First-principles data

NiFe$_2$AsTe$_2$ [Pm], (0 0 1) surface / r2SCAN / adsorption energy of OH by r2SCAN 0.67 eV